DFT results

r²SCAN gives a single gallium impurity atom in cubic NbTi$_3$N$_4$ (Pm$\bar{3}$m) a solution energy of Ga relative to its pure element of 0.87 eV, a Ga solution enthalpy at saturation of 1.15 eV and a relaxation volume of the Ga solute of -2.6 Å3.
r²SCAN gives a dilute Ga solute in FeB-type HfSi (Pnma) a solution energy of Ga relative to its pure element of -0.59 eV, a Ga solution enthalpy at saturation of -0.06 eV and a relaxation volume of the Ga solute of 2.9 Å3.
r²SCAN gives a dilute Ga solute in HfTi5N5 (C2/m) a solution energy of Ga relative to its pure element of 3.24 eV, a Ga solution enthalpy at saturation of 4.15 eV and a relaxation volume of the Ga solute of 0.7 Å3.
r²SCAN predicts that a single gallium impurity atom in rock-salt ZrN (Fm$\bar{3}$m) has a solution energy of Ga relative to its pure element of 1.76 eV, a Ga solution enthalpy at saturation of 1.92 eV and a relaxation volume of the Ga solute of -3.1 Å3.
r²SCAN gives a dilute Ga solute in Ti8CN7 (Fm-3m) a solution energy of Ga relative to its pure element of 2.08 eV, a Ga solution enthalpy at saturation of 2.08 eV and a relaxation volume of the Ga solute of 0.4 Å3.
r²SCAN gives a single gallium impurity atom in monoclinic TaTi$_2$C$_2$ (C2/c) a solution energy of Ga relative to its pure element of 2.52 eV, a Ga solution enthalpy at saturation of 3.79 eV and a relaxation volume of the Ga solute of 11.4 Å3.
r²SCAN gives a single gallium impurity atom in hexagonal VHfB$_4$ (P6/mmm) a solution energy of Ga relative to its pure element of 1.82 eV, a Ga solution enthalpy at saturation of 1.82 eV and a relaxation volume of the Ga solute of -2.0 Å3.
r²SCAN gives a single gallium impurity atom in orthorhombic RhHfSi (Pnma) a solution energy of Ga relative to its pure element of -0.54 eV, a Ga solution enthalpy at saturation of -0.01 eV and a relaxation volume of the Ga solute of 2.7 Å3.